Computed values

Compound & Symmetry & System & Method & Heat of formation [eV/atom] \\
\hline
Ag12Sn19 & P2_1/m & treated as non-magnetic & r2SCAN & 0.04 \\